formula & space group & system & method & remark & result \\
\hline
Cd6STe5 & C222 & S_Te^{0} defect (site 1 of 3), 24-atom cell, from the pure elements & SCAN & doubtful: it includes the strain energy of another functional's geometry & formation energy E_f -0.27 eV \\
Ag3CuAl3 & I4mm & Co_Ag defect (next to 4 Ag, 5 Al and 4 Cu), 1 in 15 & DFT-r2SCAN & - & lattice parameter a 2.993 Å; c-axis length 23.81 Å; average of the 13 shortest interatomic distances from the doping site 2.754 Å; change in cell volume per atom -1.629 % \\
Pd2Au7 & P-31m & - & DFT-PBEsol & - & density of states N(E) averaged over approximately EF ± 0.4 eV 0.395 states/eV per atom \\
Y4Hf2As5P & Cm & - & revTPSS & doubtful: it includes the strain energy of another functional's geometry & formation energy -1.48 eV per atom \\